Simulation summary

| crystal | symmetry | system | theory | remark | result | observed |
|---|---|---|---|---|---|---|
| (100)-oriented tetragonal TiCoPtGa surface | I-4m2 | 7.7 Å thin film | SCAN+rVV10 | - | workfunction 4.43 eV | - |
| monoclinic Sr2AgAuO4 | C2/m | Ag_Sr^{0} center, supercell size: 24 atoms | hybrid DFT (HSE06) | - | computed widest gap in the density of states around E_F 2.018 eV; computed gap between the highest occupied and lowest unoccupied levels 0.000 eV; highest spin moment of any atom 0.221 Bohr magnetons | - |
| cubic VZn7 | Fm-3m | Hg_Zn center (next to 12 Zn), 1 of 28 replaced | DFT (PBEsol) | doubtful | substitutional energy 0.55 eV | - |
| cubic NbMnRuAl | F-43m | - | DFT (r2SCAN) | - | net spin moment 0.25 μ_B/atom | - |
| rhombohedral Ca2PtAl3 | R-3m | Ca_Al^{0} center, supercell size: 24 atoms | rev-vdW-DF2 | - | DOS within ~0.4 eV of E_F 0.479 states/eV per atom | - |
| orthorhombic BaPd2AsSb | Fmmm | - | MS-PBEl | - | DOS within ~0.4 eV of E_F 0.409 states/eV per atom | - |
| (010)-oriented monoclinic Ag2CdSiSSe3 surface | Cm | 4.1 Å thin film | DFT (LDA) | - | E_vac − E_CBM 3.87 eV | - |
| Zr5Ga2C3 | C2/m | - | DFT (PBEsol) | doubtful: it relaxed to a cell whose proportions differ from the given one's by over 8% | DOS within ~0.4 eV of E_F 0.345 states/eV per atom | - |
| triclinic Pb3Sn3S4Se2 | P-1 | Sn_Pb^{0} center (site 1 of 2), supercell size: 36 atoms | DFT (r2SCAN) | doubtful: the cells may differ in a second way, such as a distortion that only some of them made, so their differences needn't come from the stated change | greatest distance moved by any host atom 0.259 Å | - |
| Ti2MoGe2Si4 | C222 | (001) surface, 13.1 Å film | DFT (r2SCAN) | - | γ_surf 2.09 J/m² | - |
| cubic Ra2YMoO6 | Fm-3m | - | r²SCAN+rVV10 | - | DOS within ~0.2 eV of E_F 0.391 states/eV per atom | - |
| Ta3W | R-3m | neutral W vacancy, 32-atom cell, W-rich | PET-OMat-S (machine-learned potential) | - | ΔE_f 3.55 eV | - |
| 1T-PdTe2 | - | Ga_Pd center, 1 of 9 replaced | hybrid DFT (HSE06) | - | substitutional energy 0.89 eV | - |
| tetragonal MnFe2Rh9 | P4/mmm | v_Rh^{0} center (site 1 of 4), supercell size: 48 atoms | GAM | not the ground state | DOS within ~0.4 eV of E_F 1.239 states/eV per atom; spin polarization ratio near the Fermi energy 8.02 %; highest spin moment of any atom 3.860 Bohr magnetons | - |
| (10-10)-oriented hexagonal RbNiBr3 surface | P6_3/mmc | 12.5 Å thin film | hybrid DFT (HSE06) | not the ground state | γ_surf 0.08 J/m² | - |
| (11-20)-oriented rhombohedral Ag2GaAl4 surface | R-3m | 4.5 Å thin film | DFT (r2SCAN) | - | workfunction 4.30 eV | - |
| (100)-oriented orthorhombic LiFeN surface | Pmn2_1 | 4.3 Å thin film | DFT (PBEsol) | doubtful | net spin moment 0.44 μ_B/atom | - |
| (10-10)-oriented hexagonal La6AlTe2 surface | P-62m | 14.9 Å thin film | hybrid DFT (HSE06) | - | computed band gap 0.00 eV | - |
| orthorhombic ZrSSe | Pmn2_1 | 2D form, 2-layer-thick film | DFT (LDA) | - | hole effective mass (harmonic mean over directions) 0.179 m0 | - |
| Ni6AuAg3InSn | P3m1 | - | rev-vdW-DF2 | doubtful: it includes the strain energy of another functional's geometry | energy of mixing ΔE_mix (reference states: Ni6AuAg3In2 and Ni6AuAg3Sn2, both in space group P3m1) -1.875 meV/atom | - |
| orthorhombic SrThBr6 | Pmma | 2D form, 1L nanosheet | rVV10 | - | ΔE_f -2.14 eV per atom | - |
| orthorhombic Mg3ZnSn2O8 | Imm2 | v_O^{0} center (next to 1 Mg, 2 Sn and 1 Zn), 28-atom supercell, elemental reference states | DFT (r2SCAN) | - | ΔE_f 4.83 eV | - |
| antifluorite Mg2Si | - | - | HSEsol | - | strong-absorption onset (α = 10 μm⁻¹) 2.533 eV; R at 589 nm 40.85 %; refractive index n (λ = 589 nm) 4.543; absorption index k at 589 nm 0.011; absorption index k at 193 nm 2.353 | refractive index = 4 (at 550 nm, approximate value) |
| monoclinic CrRh5 | Cm | - | DFT (LDA) | - | DOS within ~0.4 eV of E_F 1.210 states/eV per atom | - |